PBEsol gives a two-dimensional (2D) nanosheet of chromium diselenide (remark: not the ground state) a work function of 5.39 eV.
HSE06 gives a two-dimensional (2D) nanosheet of TaMoS2Se2 (uniaxial strain εxx = +2%, x ∥ shortest lattice vector) (remark: doubtful) a work function of 6.05 eV.
r2SCAN+rVV10 predicts that a two-dimensional (2D) nanosheet of WReSeS3 (remark: doubtful) has a work function of 4.30 eV.
LDA predicts that a sheet of FeCoPI (+2% biaxial strain in its plane) (remark: doubtful) has a work function of 3.30 eV.
PBEsol gives a two-dimensional (2D) nanosheet of ordered CdSe0.75Te0.25 (remark: doubtful) a work function of 4.80 eV.